DFT results

We ran PBE on YB3C3 [Pm-3n] and found that its net magnetic moment is 0.00 μB per atom.

When NiTiS3 [C2/m] is calculated with r2SCAN, the net magnetic moment is 0.00 μB per atom.

When Cs5HoTe4 [P-4m2] is calculated with PBE (remark: 4f moments left out), the net magnetic moment is 0.00 μB per atom.

When EuInBS3 [P-6] is calculated with r2SCAN+rVV10, the net magnetic moment is 1.17 μB per atom.

We ran r2SCAN+rVV10 on CuZnAlCrSe4 [C2] and found that its net magnetic moment is 0.50 μB per atom.

We ran PBE on Cs3NaSn4 [C2/c] and found that its net magnetic moment is 0.00 μB per atom.

When Ti2PTe2 [R-3m] is calculated with r2SCAN+rVV10, the net magnetic moment is 0.00 μB per atom.

We ran r2SCAN+U on Na2GeVO5 [P4/nmm] (remark: the magnetic order is undecided) and found that its net magnetic moment is 0.00 μB per atom.

We ran r2SCAN on antiperovskite Y3InC and found that its net magnetic moment is 0.00 μB per atom.

When LaICl3 [P21/m] is calculated with r2SCAN+rVV10, the net magnetic moment is 0.00 μB per atom.

We ran r2SCAN+rVV10 on potassium cyanide [I4mm] and found that its net magnetic moment is 0.00 μB per atom.

We ran r2SCAN+U+rVV10 on TiV2I6 [P-3m1] (remark: the magnetic order is undecided) and found that its net magnetic moment is 0.00 μB per atom.